Computed values

| Crystal | Symmetry | Functional | Result |
|---|---|---|---|
| barium indium uranium oxide (Ba$_2$InUO$_6$) | I4/m | r2SCAN+U | effective mass of electrons in the (001) plane 1.5 m_e; electron effective mass m$_e$* along the c direction 20 m_e |
| C$_7$H$_{14}$ClN$_{10}$O$_6$Pr | P$\bar{1}$ | r2SCAN+rVV10 | electron effective mass along an axis tilted 5 degrees from [10$\bar{1}$] 7.5 m_e; electron effective mass along an axis tilted 12 degrees from [110] 32 m_e |
| Na$_2$Zn$_2$Si$_2$O$_7$ | Ama2 | r2SCAN meta-GGA | electron effective mass along b 0.45 m_e; electron effective mass m$_e$* along the c direction 0.45 m_e; effective electron mass in the a direction 0.48 m_e |
| Ba$_2$NpO$_2$N$_2$ | I4/mmm | r2SCAN meta-GGA | effective mass of electrons in the (001) plane 0.76 m_e; electron effective mass m$_e$* along the c direction 4.2 m_e |